Compound & Symmetry & Theory & VB1–VB2 splitting [eV] \\
\hline
KTlTiO3 & C2/c, no. 15 & DFT-r2SCAN & 0.00 \\
Li2GaAlO4 & Pmn2_1, no. 31 & DFT-r2SCAN & 0.03 \\
RbSrNbO4 & P21/m & DFT-r2SCAN & 0.11 \\
Ge2TeSe & R3m, no. 160 & r2SCAN+rVV10 & 1.41 \\
Rb5AuSb2 & R-3m, no. 166 & r2SCAN+rVV10 & 0.00 \\
C5H3N3O2 & P2_1/c, no. 14 & r2SCAN+rVV10 & 0.14 \\
C13H12ClNO & P2_1, no. 4 & r2SCAN+rVV10 & 0.00 \\
h-BN-type ZnO & P63/mmc & DFT-r2SCAN & 0.00 \\